Computed values

InAl<sub>4</sub>PSb<sub>4</sub> (I-4, No. 82) (at 1 GPa) was studied in r²SCAN, where its computed band gap equals 1.48 eV.